{"compound": "Y2Fe4SnSi3", "space_group": "Amm2", "method": "r²SCAN", "density of states within about 0.2 eV of the Fermi level [states/eV per atom]": 0.415, "spin polarisation near the Fermi level [%]": -19.93, "largest spin moment on one atom [μB]": 2.670}
{"compound": "KLa2RuO6", "space_group": "C2/m", "method": "GGA-PBEsol", "remark": "not the ground state", "lowest optical phonon at the zone centre (negative if imaginary) [cm⁻¹]": 46.47}